Simulation summary

zinc-blende InSb (space group F-43m) was studied in PET-MAD-S 1.6 (machine-learned potential), where its Γ-point frequency of the computational cell's topmost phonon branch equals 175.4 1/cm.

Within MACE-MPA-0 (machine-learned potential), ZrSn2GeO8 (space group I-4) is found to have a Γ-point frequency of the computational cell's topmost phonon branch of 695.8 1/cm.

Within DFT (PBEsol), ordered Mg0.75Zn0.25O (space group Pm-3m) is found to have a Γ-point frequency of the computational cell's topmost phonon branch of 516.6 1/cm and a ZnO–MgO mixing energy (Fm-3m endmembers as reference) of -6.066 meV per atom.

Within MACE-MPA-0 (machine-learned potential), scheelite-type silver perrhenate is found to have a Γ-point frequency of the computational cell's topmost phonon branch of 927.9 1/cm.

Within DFT-LDA, cubic potassium hexafluorosilicate (space group Fm-3m) is found to have a Γ-point frequency of the computational cell's topmost phonon branch of 740.4 1/cm.

CuAu-ordered Al0.5Ga0.5As (space group P-4m2) was studied in SCAN, where its Γ-point frequency of the computational cell's topmost phonon branch equals 374.4 1/cm and its GaAs–AlAs mixing energy (F-43m endmembers as reference) equals 3.414 meV per atom.

Within PET-OMat-S (machine-learned potential), ordered YSc0.5Ga0.5N2 (space group C2/m) is found to have a Γ-point frequency of the computational cell's topmost phonon branch of 609.7 1/cm.

Within PET-OMat-S (machine-learned potential), a nanosheet of PtSe2 (platinum diselenide) is found to have a Γ-point frequency of the computational cell's topmost phonon branch of 221.4 1/cm.

Within DFT (PBEsol), ordered Al0.75Ga0.25P (space group P-43m) is found to have a Γ-point frequency of the computational cell's topmost phonon branch of 433.7 1/cm and a GaP–AlP mixing energy (F-43m endmembers as reference) of 3.120 meV per atom.

ScBiAl2O6 (scandium bismuth aluminum oxide) (space group P42/mcm) was studied in SevenNet-0+D3(BJ) (machine-learned potential), where its Γ-point frequency of the computational cell's topmost phonon branch equals 779.9 1/cm.

Within r²SCAN+D3(BJ), ordered BeI0.5Br1.5 (space group Cm) is found to have a Γ-point frequency of the computational cell's topmost phonon branch of 576.0 1/cm and a BeBr2–BeI2 mixing energy (Ibam endmembers as reference) of 5.903 meV per atom.

zinc-blende SiGe (space group F-43m) was studied in GFN1-xTB (tight binding), where its Γ-point frequency of the computational cell's topmost phonon branch equals 331.9 1/cm and its mixing energy relative to Si and Ge in the Fd-3m structure equals -50.24 meV per atom.

Li8Ag4Bi3Sb (lithium silver bismuth antimonide) (space group P-43m) was studied in DFT (PBEsol), where its Γ-point frequency of the computational cell's topmost phonon branch equals 309.0 1/cm.

Within r2SCAN meta-GGA, Y4As2S3 (space group P-6m2) is found to have a Γ-point frequency of the computational cell's topmost phonon branch of 375.9 1/cm.

Within DFT (PBEsol), Mg4SO3 (space group Pm-3m) is found to have a Γ-point frequency of the computational cell's topmost phonon branch of 605.9 1/cm.

Within PET-MAD-S 1.6 (machine-learned potential), WTeCr2O12 (space group P4) is found to have a Γ-point frequency of the computational cell's topmost phonon branch of 1082 1/cm.

Within PBE+D3(BJ), Se2S (space group C2) is found to have a Γ-point frequency of the computational cell's topmost phonon branch of 305.1 1/cm and a mixing energy relative to Se and S in the P3121 structure of 27.19 meV per atom.

Within PET-OMat-S (machine-learned potential), Ti2TaGe3 (titanium tantalum germanide) (space group P2/c) is found to have a Γ-point frequency of the computational cell's topmost phonon branch of 332.2 1/cm.

Within DFT (PBE), ordered Al0.75Ga0.25As (space group P-43m) is found to have a Γ-point frequency of the computational cell's topmost phonon branch of 363.7 1/cm and a GaAs–AlAs mixing energy (F-43m endmembers as reference) of 2.131 meV per atom.

Within MACE-MPA-0 (machine-learned potential), 3C-silicon carbide is found to have a Γ-point frequency of the computational cell's topmost phonon branch of 813.7 1/cm.

B2AsN (space group Cm) was studied in DFT (PBEsol), where its Γ-point frequency of the computational cell's topmost phonon branch equals 1034 1/cm and its BAs–BN mixing energy (P63mc endmembers as reference) equals 496.1 meV per atom.

Within MACE-MPA-0 (machine-learned potential), ordered Ba0.5Ca1.5ZnN2 (space group Amm2) is found to have a Γ-point frequency of the computational cell's topmost phonon branch of 697.2 1/cm and a Ca2ZnN2–Ba2ZnN2 mixing energy (I4/mmm endmembers as reference) of 93.07 meV per atom.

CdP2 (cadmium diphosphide) (space group I4122) was studied in r2SCAN meta-GGA, where its Γ-point frequency of the computational cell's topmost phonon branch equals 445.8 1/cm.

Within MACE-MPA-0 (machine-learned potential), ordered Ta1.5Nb0.5Se8I (space group F222) is found to have a Γ-point frequency of the computational cell's topmost phonon branch of 261.4 1/cm and a Ta2Se8I–Nb2Se8I mixing energy (I422 endmembers as reference) of -1.762 meV per atom.

ordered InSb0.75As0.25 (space group P-43m) was studied in DFT (PBEsol) (remark: doubtful), where its Γ-point frequency of the computational cell's topmost phonon branch equals 189.9 1/cm.

ordered InSe0.5Te0.5 (space group Cm) was studied in PET-OMat-S+D3(BJ) (machine-learned potential), where its Γ-point frequency of the computational cell's topmost phonon branch equals 207.5 1/cm.

Sr4Zr3SnO12 (strontium zirconium tin oxide) (space group P4/m) was studied in SevenNet-0+D3(BJ) (machine-learned potential), where its Γ-point frequency of the computational cell's topmost phonon branch equals 791.2 1/cm.

tetragonal BiOCl (space group P4/nmm) was studied in PBE+D3(BJ), where its Γ-point frequency of the computational cell's topmost phonon branch equals 489.6 1/cm.

ordered PbZr0.5Ti0.5O3 (space group I4mm) was studied in DFT (PBE), where its Γ-point frequency of the computational cell's topmost phonon branch equals 774.0 1/cm.

A nanosheet of ordered In0.5Al0.25Ga0.25Se was studied in PET-OMat-S (machine-learned potential), where its Γ-point frequency of the computational cell's topmost phonon branch equals 355.0 1/cm and its alloy formation energy referenced to the corresponding InGaSe2 and InAlSe2 sheets equals -3.351 meV per atom.

Within SevenNet-0 (machine-learned potential), PdCoNi5AgIn4 (space group Pmm2) is found to have a Γ-point frequency of the computational cell's topmost phonon branch of 246.5 1/cm.

Within DFT (PBEsol), ordered NaZn0.25Hg0.75As (space group I-42m) is found to have a Γ-point frequency of the computational cell's topmost phonon branch of 182.0 1/cm and a NaZnAs–NaHgAs mixing energy (P4/nmm endmembers as reference) of 8.790 meV per atom.